Simulation summary

Calculations on W10GeSi5 [Fmm2] (+1.2% [010] uniaxial strain) with r²SCAN+rVV10 yield a density of states within about 0.4 eV of the Fermi energy of 0.521 states/eV per atom.

With PW91, we obtain for Zn6SSe5 [C2/m] (remark: doubtful) a density of states within about 0.4 eV of the Fermi energy of 0.179 states/eV per atom.

Calculations on Cu2SSe [P3m1] (uniaxial [0001] strain of +1.5%, laterally clamped) with PBEsol+SOC yield a density of states within about 0.4 eV of the Fermi energy of 0.351 states/eV per atom.

With revPBE, we obtain for MnFe2CoNi8 [P4/mmm] a density of states within about 0.4 eV of the Fermi energy of 0.843 states/eV per atom, an electron spin polarization in an energy window around EF of -42.48 % and a maximum atom-resolved spin moment of 3.110 Bohr magnetons.

With DFT (PBEsol), we obtain for HfMn6Ga6 [P6/mmm] (in the HfMn6Sn6 lattice) a density of states within about 0.4 eV of the Fermi energy of 0.913 states/eV per atom, an electron spin polarization in an energy window around EF of -30.05 % and a maximum atom-resolved spin moment of 2.656 Bohr magnetons.

With revPBE, we obtain for NbMoN2 [Cm] (ε_biax = +1% in the (001) plane) a density of states within about 0.4 eV of the Fermi energy of 0.384 states/eV per atom.

Calculations on NbSn2 [Fddd] (+1.2% [001] uniaxial strain) with DFT-LDA yield a density of states within about 0.4 eV of the Fermi energy of 0.535 states/eV per atom.

Calculations on RuPtCu2Al8 [C222] (ε_biax = -0.75% in the (001) plane) with DFT (PBEsol) yield a density of states within about 0.4 eV of the Fermi energy of 0.423 states/eV per atom, a strain energy of 1.113 meV per atom and a mean in-plane stress σ∥ (positive = tensile) of -1.657 GPa.

With DFT (PBEsol), we obtain for AgIn [R-3m] a density of states within about 0.4 eV of the Fermi energy of 0.354 states/eV per atom.

Calculations on Sb2GaAs3 [P3m1] with WC yield a density of states within about 0.4 eV of the Fermi energy of 0.297 states/eV per atom.

With r2SCAN meta-GGA, we obtain for MnFe2PtB2 [Cmm2] a density of states within about 0.4 eV of the Fermi energy of 0.467 states/eV per atom, an electron spin polarization in an energy window around EF of -28.37 % and a maximum atom-resolved spin moment of 3.353 Bohr magnetons.

With r2SCAN meta-GGA, we obtain for MnFe2Pt3Ni6 [Pmm2] a density of states within about 0.4 eV of the Fermi energy of 0.514 states/eV per atom, an electron spin polarization in an energy window around EF of -39.90 % and a maximum atom-resolved spin moment of 3.792 Bohr magnetons.